Relaxed structures from a DFT study of the aqueous equilibrium [Ca(SO4)(H2O)7] ⇌ [Ca(SO4)(OH)(H2O)5]⁻ + H2O + H⁺; ligand, in any protonation state: sulfate

They can include metastable forms and fragments. Learned potentials proposed many of the starting structures.

A dissolved species (1 Ca, 13 H, 11 O and 1 S atoms, charge -1, singlet), relaxed in B3LYP-D4 in a continuum of water:
26
pbc="F F F"
Ca 0.345 -0.264 0.051
O -2.003 -0.562 0.296
S -2.989 0.56 0.174
O -4.351 0.031 0.018
O -2.6 1.371 -1.029
O -2.881 1.414 1.389
O -0.295 0.944 2.165
O 0.691 -2.489 -0.872
O 2.504 -0.352 1.081
O -0.679 -0.229 -2.279
O 0.016 2.154 -0.534
O 0.72 -2.001 1.995
O 2.422 0.279 -1.407
H -0.182 0.255 -2.956
H 0.459 2.42 -1.354
H 0.336 -1.704 2.833
H -1.235 1.214 2.018
H 0.891 -2.628 -1.81
H 2.75 -0.429 -1.98
H 2.814 0.334 1.689
H 2.741 0.049 -0.475
H 0.18 1.768 2.348
H 1.196 -3.165 -0.395
H -0.943 2.138 -0.759
H -1.459 0.336 -2.081
H 1.552 -1.446 1.873

A dissolved species (1 Ca, 11 H, 10 O and 1 S atoms, charge -1, singlet), relaxed in B3LYP-D4 in a continuum of water:
23
pbc="F F F"
Ca 0.153 -0.097 0.363
O -1.106 -1.167 -1.303
S -1.446 -0.733 -2.7
O -2.234 0.532 -2.617
O -2.222 -1.781 -3.38
O -0.168 -0.471 -3.428
O -1.225 1.734 -0.436
O 2.042 -0.598 1.785
O 1.4 1.854 1.36
O 0.335 -2.445 1.26
O -1.417 0.023 2.18
O 1.628 0.085 -1.521
H -1.662 1.431 -1.276
H -0.826 2.594 -0.639
H 2.924 -0.815 1.45
H 1.031 2.323 2.123
H 1.852 1.027 1.725
H 1.111 -1.943 1.668
H -0.221 -2.737 1.998
H -1.303 -0.452 3.018
H -1.887 0.84 2.409
H 2.168 0.868 -1.707
H 1.072 -0.07 -2.332

A dissolved species (1 Ca, 9 H, 9 O and 1 S atoms, charge -1, singlet), relaxed in B3LYP-D4 in a continuum of water:
20
pbc="F F F"
Ca -0.066 -0.096 -0.321
O 1.037 -0.987 1.69
S 0.647 0.136 2.608
O -0.532 0.786 1.944
O 1.768 1.115 2.669
O 0.302 -0.358 3.947
O -1.5 1.812 -0.7
O 1.868 1.385 -0.107
O 1.409 -1.903 -1.381
O -0.182 -0.336 -2.598
O -1.841 -1.674 -0.017
H -1.974 2.251 0.023
H -2.071 1.904 -1.478
H 1.843 2.29 -0.452
H 2.018 1.475 0.865
H 1.101 -2.821 -1.358
H 0.886 -1.445 -2.119
H 0.045 0.257 -3.326
H -2.455 -1.963 -0.709
H -2.304 -1.825 0.822

A dissolved species (1 Ca, 13 H, 11 O and 1 S atoms, charge -1, singlet), relaxed in B3LYP-D4 in a continuum of water:
26
pbc="F F F"
Ca 0.327 -0.299 -0.015
O -2.031 -0.456 0.274
S -2.971 0.674 -0.021
O -3.061 0.834 -1.5
O -2.376 1.92 0.57
O -4.292 0.409 0.565
O -0.29 0.922 2.145
O 0.542 -2.538 -0.939
O 2.462 -0.468 1.051
O -0.654 -0.18 -2.32
O 0.143 2.141 -0.558
O 0.614 -2.058 1.939
O 2.455 0.12 -1.448
H -0.213 0.425 -2.935
H -0.765 2.321 -0.217
H 0.226 -1.747 2.77
H -1.086 1.4 1.819
H 0.693 -2.688 -1.885
H 2.771 -0.607 -2.004
H 2.795 0.205 1.661
H 2.747 -0.106 -0.507
H 0.315 1.616 2.446
H 1.022 -3.247 -0.484
H 0.72 2.733 -0.052
H -1.556 0.203 -2.183
H 1.464 -1.528 1.827

A dissolved species with 12 outer waters (1 Ca, 37 H, 23 O and 1 S atoms, charge -1, singlet), relaxed in B3LYP-D4 in a continuum of water:
62
pbc="F F F"
Ca 0.504 0.477 -0.152
O -1.808 0.338 0.293
S -2.827 1.417 0.051
O -3.119 1.469 -1.398
O -2.255 2.708 0.513
O -4.049 1.087 0.827
O 0.042 1.955 1.878
O 0.934 -1.785 -1.066
O 2.702 1.076 -0.398
O -0.688 0.478 -2.425
O 0.263 2.892 -0.966
O 0.895 -0.99 1.795
O 3.052 0.908 -2.985
H -0.252 1.134 -3.017
H -0.558 3.228 -0.563
H 0.42 -0.694 2.609
H -0.771 2.411 1.568
H 0.485 -1.979 -1.928
H 2.904 -0.019 -3.225
H 3.389 0.575 0.063
H 2.954 0.937 -1.974
H 0.671 2.662 2.164
H 0.615 -2.487 -0.458
H 1.014 3.395 -0.576
H -1.582 0.841 -2.231
H 1.857 -1.088 2.012
O -0.73 0.09 3.736
H -1.636 -0.192 3.472
H -0.536 0.875 3.172
O 2.723 3.593 0.028
H 2.829 2.581 -0.144
H 3.415 4.047 -0.473
O -3.312 -0.721 2.928
H -3.609 -0.015 2.315
H -3.112 -1.457 2.318
O -2.827 -3.151 -2.082
H -2.874 -4.118 -2.047
H -2.767 -2.864 -1.138
O 0.845 2.427 -3.653
H 0.648 2.816 -2.774
H 1.668 1.901 -3.492
O -2.57 -2.277 0.534
H -1.748 -2.766 0.764
H -2.278 -1.345 0.391
O 3.585 -1.313 1.972
H 3.68 -1.658 1.048
H 3.891 -2.031 2.546
O -0.574 -2.093 -3.319
H -1.368 -2.524 -2.924
H -0.717 -1.131 -3.153
O 3.646 -2.115 -0.655
H 3.846 -3.054 -0.785
H 2.692 -2.021 -0.896
O -5.31 -1.315 0.07
H -4.952 -0.432 0.305
H -4.542 -1.899 0.199
O 1.868 3.883 2.556
H 2.526 3.553 3.186
H 2.313 3.85 1.67
O -0.076 -3.351 1
H 0.317 -2.572 1.473
H 0.257 -4.146 1.442

A dissolved species with 12 outer waters (1 Ca, 35 H, 22 O and 1 S atoms, charge -1, singlet), relaxed in B3LYP-D4 in a continuum of water:
59
pbc="F F F"
Ca 1.256 0.444 0.715
O 0.154 -0.162 -1.334
S -0.195 0.565 -2.578
O -1.221 1.609 -2.238
O -0.776 -0.384 -3.561
O 1.012 1.215 -3.135
O 0.194 2.544 -0.023
O 3.006 -0.537 1.895
O 1.919 2.31 2.193
O 0.59 -1.995 0.736
O -0.456 0.236 2.442
O 2.84 0.982 -1.072
H -0.473 2.464 -0.733
H -0.18 3.106 0.687
H 3.676 -0.957 1.328
H 1.173 2.847 2.522
H 2.444 2.006 2.968
H 0.832 -2.356 1.621
H -0.387 -2.067 0.625
H -0.827 -0.657 2.498
H -1.241 0.834 2.446
H 3.47 1.715 -1.006
H 2.315 1.15 -1.89
O -2.926 0.702 -0.21
H -2.279 1.051 -0.865
H -3.706 0.466 -0.769
O -3.498 1.844 -3.741
H -3.829 2.744 -3.606
H -2.645 1.807 -3.244
O -2.111 -1.899 0.242
H -2.38 -0.947 0.183
H -2.735 -2.307 0.86
O -2.752 -2.082 -2.519
H -2.508 -2.157 -1.572
H -2.053 -1.508 -2.904
O -2.631 1.894 2.194
H -2.874 1.525 1.305
H -3.404 1.77 2.765
O 0.938 -2.651 -3.727
H 0.338 -1.878 -3.675
H 1.365 -2.7 -2.844
O 1.788 -2.445 3.145
H 2.37 -3.217 3.198
H 2.344 -1.711 2.692
O -4.718 -0.113 -2.16
H -4.104 -0.865 -2.339
H -4.403 0.595 -2.768
O -0.582 3.712 2.373
H -1.407 3.176 2.407
H -0.854 4.633 2.493
O 4.634 -1.886 -0.237
H 3.805 -2.272 -0.606
H 5.151 -2.65 0.057
O 3.661 0.993 3.851
H 3.479 0.329 3.09
H 3.312 0.57 4.649
O 2.222 -2.92 -1.209
H 2.284 -3.883 -1.11
H 1.582 -2.631 -0.506
